Calculated properties

Ir2BC [P-6m2, no. 187] | r2SCAN | density of states within about 0.4 eV of the Fermi level 0.414 states/eV per atom